Calculated properties

When K16GeSi7Se8S16 [#8] is calculated with HSE, the calculated energy gap including spin-orbit interaction is 3.32 eV.